Within LAK on r²SCAN geometries, a Ga atom (bonded to 4 O; 2.60 Å from the defect) at interstitial H (charge +1; as a hydroxyl; nearest metals Ga at 2.4 Å, Ga at 2.6 Å, In at 2.7 Å, In at 2.8 Å and In at 2.8 Å) in am-InGaZnO$_{4}$ (remark: such values missed their lab check; a learned potential made the glass) is found to have a NQCC C_Q for Ga-71 of -8.8 MHz.